Simulation summary

| Formula | Space group | Functional | Result |
|---|---|---|---|
| Sr3MnV2O8 | P21 | r2SCAN+U | maximum local magnetic moment 3.93 μ_B; magnetisation μ0M 0.00 T; FM stabilisation energy against the most favourable competing order -9 meV per magnetic atom |
| Y6Ga2O | P21/c | r2SCAN | maximum local magnetic moment 0.18 μ_B; magnetisation μ0M 0.21 T; magnitude of the spin polarization at the Fermi level 92 % |